We ran r2SCAN on an O atom (neighbours Ga at 1.84 Å (which has 4 O), Zn at 2.13 Å (4 O), In at 2.24 Å (5 O), In at 2.57 Å (6 O); 2.79 Å from the defect) at an O vacancy holding one H (charge +1; as H on metal; the missing O was bonded to 1 Ga and 3 Zn; nearest metals Zn at 1.8 Å, Zn at 2.0 Å, Zn at 2.3 Å, Ga at 2.9 Å and Zn at 3.4 Å) in amorphous 2:1:3 indium-gallium-zinc oxide (remark: such values missed their lab check; a learned potential made the glass) and found that its quadrupole coupling C_Q of ¹⁷O is 4.70 MHz and its field-gradient asymmetry η is 0.70.

When one HCl molecule on a suspended pristine bilayer of hexagonal SiO2 (at the transition state for permeation) is calculated with r2SCAN+rVV10, the widening of the opening (mean in-plane move of the nearest Si atoms away from the guest) is 0.04 Å and the widening of the opening (mean in-plane move of the nearest O atoms away from the guest) is 0.07 Å.

We ran RPBE on r2SCAN geometries on interstitial Al in HfC [Fm-3m] (remark: not checked against measurements) and found that its solution energy (against bulk Al) is 6.18 eV.

We ran r2SCAN+rVV10//rev-vdW-DF2 on CH3CH2I adsorbed on Rh(111) precovered with 1.9 (Cp) per nm² (1.57 nm² cell) (remark: the same calculation in rev-vdW-DF2 missed its lab check on clean surfaces; the slab's lower magnetic state isn't used) and found that its adsorption energy (negative if bound) is -1.35 eV.